Simulation summary

a-SiO2 with an OH site density of 4.1 sites/nm², tricarbonyl(trimethylenemethane)ruthenium adsorbed on a full inhibitor layer of pivalic acid (bound by tBuCOOH + OH* → C5H9O2* + H2O; 2.8 per nm²), surface cell area 1.45 nm² by transition-state theory on optB88-vdW//r2SCAN+rVV10 (remark: not checked against measurements; one patch of a glass that a learned potential made; the slab has a lower form; with estimated vibrations) → Arrhenius activation energy of molecular desorption at 250 °C 0.77 eV, log10 of the first-order rate constant for molecular desorption in s⁻¹ at 150 °C 8.3, log10 of the first-order rate constant for molecular desorption in s⁻¹ at 250 °C 10.1, log10 of the first-order rate constant for molecular desorption in s⁻¹ at 350 °C 11.3
bare (110) face of tungsten, bis(ethylbenzene)molybdenum adsorbed on a full inhibitor layer of bis(dimethylamino)dimethylsilane (bound by SiMe2(NMe2)2 → SiC4H12N* + C2H6N*; 1.3 per nm²), less one molecule per cell,, surface cell area 1.48 nm² by transition-state theory on rev-vdW-DF2//r2SCAN+rVV10 (remark: not checked against measurements; a structure isn't fully relaxed; crowded by its periodic images; with estimated vibrations) → Arrhenius activation energy of molecular desorption at 250 °C 2.65 eV, log10 of the first-order rate constant for molecular desorption in s⁻¹ at 150 °C -11.7, log10 of the first-order rate constant for molecular desorption in s⁻¹ at 250 °C -5.7, log10 of the first-order rate constant for molecular desorption in s⁻¹ at 350 °C -1.6
amorphous Si3N4 with 4.3 NH2 and 4.3 NH per 100 Å² of surface, tricarbonyl(trimethylenemethane)ruthenium adsorbed on a full inhibitor layer of butylamine (bound by BuNH2 → C4H11N*; 1.7 per nm²), surface cell area 1.16 nm² by transition-state theory on optB88-vdW//r2SCAN+rVV10 (remark: not checked against measurements; one patch of a glass that a learned potential made; the reference layer relaxed to a lower form; the slab has a lower form; with estimated vibrations) → Arrhenius activation energy of molecular desorption at 250 °C 0.87 eV, log10 of the first-order rate constant for molecular desorption in s⁻¹ at 150 °C 7.2, log10 of the first-order rate constant for molecular desorption in s⁻¹ at 250 °C 9.2, log10 of the first-order rate constant for molecular desorption in s⁻¹ at 350 °C 10.5